Simulation summary

elementary step Ir(CH$_{2}$CHCH$_{2}$)$_{3}$* → Ir(CH$_{2}$CHCH$_{2}$)$_{2}$(CH$_{2}$CCH$_{2}$)* + H* on O-covered Ir(111) with 7.4 preadsorbed O atoms per nm², cell cross-section 1.61 nm^2 by harmonic transition-state theory on rev-vdW-DF2 (remark: this method missed its lab check on clean surfaces' barriers; the barrier may be far too high, as the path may not begin at the reactant's lowest pose; may be too fast, as any rise to the separated fragments isn't counted) -> log10 of the forward rate constant in s⁻¹ at 200 °C 6.9, log10 of the forward rate constant in s⁻¹ at 300 °C 8.0, log10 of the forward rate constant in s⁻¹ at 400 °C 8.8
Al(acac)(CH$_{3}$)$_{2}$ → Al(CH$_{3}$)$_{2}$ + acac, all adsorbed on Ru(10$\bar{1}$1), acac: acetylacetonate by harmonic transition-state theory on RPBE//rev-vdW-DF2 (remark: the path may rise further; only an estimate, as no saddle converged) -> log10 of the forward rate constant in s⁻¹ at 200 °C -1.3, log10 of the forward rate constant in s⁻¹ at 300 °C 1.5, log10 of the forward rate constant in s⁻¹ at 400 °C 3.4, common logarithm of the rate constant of the back reaction in s⁻¹ per site, at 300 °C and unit coverages 4.0, log10 of the fraction of gas-phase collisions with the surface that lead to reaction at 300 °C -15.9
the reaction (CH3)2NNH2* → N(CH3)2* + NH2* on Rh(111) precovered with 3.0 PF3 per nm², 1.01 nm² cell by harmonic transition-state theory on rev-vdW-DF2 (remark: this method missed its lab check on clean surfaces' barriers; the layer rearranges into a higher form than its reference, and a lower one may exist; may be too fast, as any rise to the separated fragments isn't counted) -> log10 of the forward rate constant in s⁻¹ at 200 °C 7.7, log10 of the forward rate constant in s⁻¹ at 300 °C 8.8, log10 of the forward rate constant in s⁻¹ at 400 °C 9.6
reaction MoHCp(CO)3* → MoH(CO)3* + (Cp)* on Mo(110) precovered with 1.7 (Cp) per nm², cell cross-section 1.75 nm^2 by harmonic transition-state theory on optB88-vdW//rev-vdW-DF2 (remark: the same calculation in rev-vdW-DF2 missed its lab check on clean surfaces' barriers; an adsorbed state may be short-lived; it may split as it lands; only an estimate, as no saddle converged; may be too fast, as any rise to the separated fragments isn't counted) -> log10 of the forward rate constant in s⁻¹ at 200 °C -16.8, log10 of the forward rate constant in s⁻¹ at 300 °C -11.7, log10 of the forward rate constant in s⁻¹ at 400 °C -8.1